DFT results

Formula & Case & Method & B-F bond length (avg.) [angstrom] & B-N bond length (avg.) [angstrom] & Shortest F···H contact between neighbouring molecules [angstrom] & Shortest B···H contact between neighbouring molecules [angstrom] & Shortest F···N contact between neighbouring molecules [angstrom] \\
\hline
solid BNH3F3 & molecular crystal, space group Pbca, 8 formula units per primitive cell & rev-vdW-DF2 & 1.412 & 1.576 & 1.93 & 2.86 & 2.88 \\